Calculated properties

crystal, system, functional, remark, result
H-covered In₀.₅Ga₀.₅P(001) 2×2 surface, "those unreacted P-H bonds that were held in place (3 per cell) around the step PH3(g) + H* → PH2* + H2(g) (at a surface P atom; with one H on each dimer), computational cell 1.3 nm² in area", finite-field PBEsol, not checked against measurements; the product may have lower forms; each bond is taken as a local mode, "summed infrared intensity of their stretches (after the step, field normal to the surface) 6 km/mol"
hydroxylated (-111) surface of monoclinic HfO₂ with 2.3 terminal OH/nm² and 2.3 bridging OH/nm², "those unreacted O-H bonds that were held in place (3 per cell) around the step O-H* + Hf(OMe)4 → O-Hf(OMe)3* + MeOH, computational cell 1.3 nm² in area", finite-field PBEsol, not checked against measurements; the product may have lower forms; each bond is taken as a local mode, "summed infrared intensity of their stretches (after the step, field normal to the surface) 31 km/mol"
"hydroxylated α-cristobalite SiO₂(101) (single silanols, 4.9 OH/nm²)", "those unreacted O-H bonds that were held in place (5 per cell) around the step O-SiMe3* + SiH2(NEt2)2 → O-SiH2(NEt2)* + SiMe3(NEt2) (earlier: SiMe3(NMe2) binds at O-H and loses NMe2 as HNMe2), computational cell 1.6 nm² in area", finite-field PBEsol, not checked against measurements; the product may have lower forms; each bond is taken as a local mode, "summed infrared intensity of their stretches (after the step, field normal to the surface) 19 km/mol"
otherwise H-terminated Si(111), "those unreacted Si-H bonds that were held in place (6 per cell) around the step SiH2Cl2(g) → SiH2Cl* + Cl* (at two neighbouring top atoms (bare Si and bare Si)), computational cell 1.2 nm² in area", finite-field PBEsol, not checked against measurements; each bond is taken as a local mode, "summed infrared intensity of their stretches (before the step, field normal to the surface) 63 km/mol"
hydroxyl-covered wurtzite-type ZnO(0001) with 5.6 bridged OH groups per nm², "those unreacted O-H bonds that were held in place (4 per cell) around the step O-H* + SiMe3(NMe2) → O-SiMe3* + HNMe2, computational cell 1.1 nm² in area", finite-field PBEsol, not checked against measurements; the slab has an unscreened polarization field; the product may have lower forms; each bond is taken as a local mode, "summed infrared intensity of their stretches (after the step, field normal to the surface) 8 km/mol"